According to r2SCAN+rVV10, In5Sb3SnTe (P1) has a computed VBM–CBM gap of 0.06 eV.
At the DFT-r2SCAN level, the KO3Ta(100) surface (Pm-3m) shows an E_vac − E_VBM of 4.65 eV.
At the DFT-r2SCAN level, Hf2Ni3Si (R-3m) shows a density ρ of 11.39 g/cm³, an energy above the lowest-energy combination of other phases of 77 meV atom⁻¹, a cohesive energy Ec of 5.85 eV atom⁻¹ and a N(EF) of 0.72 per eV per atom.
At the DFT-HSE06 level, Cu2MgO4 (I41/a) shows a computed VBM–CBM gap of 2.17 eV.
At the DFT-r2SCAN level, the Ba3O7Sr4(010) surface (Immm) shows a surface energy per unit area of 0.50 J/m².
At the DFT-HSE06 level, O3RbTa (R-3) shows a magnetization M of 0.00 μB per atom.
At the r2SCAN+rVV10 level, the ordered ScSe0.25S0.75(010) surface (Cmmm) shows a surface energy per unit area of 0.79 J/m².
According to DFT-r2SCAN, Ga2Nb3 (P4/mbm) (treated as non-magnetic) has a heat of formation of -0.45 eV atom⁻¹.
At the r2SCAN+rVV10 level, the S3SbSc(11-20) surface (R3m) shows a surface energy per unit area of 0.74 J/m².
At the DFT-r2SCAN level, Ti3GeO8 (C222) (remark: no self-trapped carrier was found) shows a self-trapping energy EST for electrons of 0.00 eV.
According to DFT-r2SCAN, GdNi2Sn (Pmma) (remark: the magnetic order is undecided) has a largest site-resolved magnetic moment of 7.03 μB, a saturation magnetic polarisation Js of 1.15 T, an abs(P(EF)) of 8 % and a magnetic energy difference ΔE = E_other − EFM (lowest-energy other order) of 4 meV per magnetic atom.
At the DFT-HSE06 level, Mg4Te3S (I-42m) shows a computed VBM–CBM gap of 3.07 eV.
According to DFT-r2SCAN, the InNd2Ni2(201) surface (P4/mbm) (treated as non-magnetic) has a surface energy per unit area of 1.04 J/m².
According to r2SCAN, against HSE06's band edges, Mo on Ge's site in Ba5Ge2N6 (C2/c) has a distance of the deepest charge transition level from the closer band edge of 0.37 eV.
According to r2SCAN+rVV10, the HgLi2Se4Sn(010) surface (Pc) has a surface energy per unit area of 0.31 J/m².
At the r2SCAN+D4 level, Bi3SbTe6 (R3m) shows a density ρ of 7.22 g/cm³ and an energy above the lowest-energy combination of other phases of 0 meV atom⁻¹.